[HSE06] (001)-oriented Lu2TiO5 surface [Cmcm, #63], slab thickness = 5.1 Å: mean nearest-neighbour distance = 1.978 angstrom, vertical distance between the film's topmost and bottommost nuclei = 3.505 angstrom, minimum distance between any two atoms = 1.778 angstrom
[r2SCAN] SmAgPb [P63mc, #186]: spin polarisation near the Fermi level = 74.38 %, maximum site-projected spin moment = 5.355 μB
[r2SCAN+D4] Rb5H3Cl2 [C2/m], (010) surface, 8.7 Å film (remark: doubtful: the cells may differ in a second way, such as a distortion that only some of them made, so their differences needn't come from the stated change): calculated smallest direct gap = 3.259 eV
[r2SCAN+SOC] Hf4CN3 [P-3m1, #164]: calculated band-gap energy = 0.00 eV
[r2SCAN] (010)-oriented OsBiSe surface [P21/c, #14], slab thickness = 12.8 Å: calculated band-gap energy = 0.22 eV
[PBEsol] Sc6TeSe [Amm2, #38]: calculated band-gap energy = 0.00 eV
[r2SCAN] Cs2SnCl4I2 [I4/mmm, #139]: formation energy from the elements = -1.58 eV per atom
[optPBE-vdW] TiIrGa5 [P4/mmm, #123], Si(Ga) defect (11-fold site), x_Si = 20%: electronic density of states near the Fermi level (within about 0.4 eV) = 0.508 states/eV per atom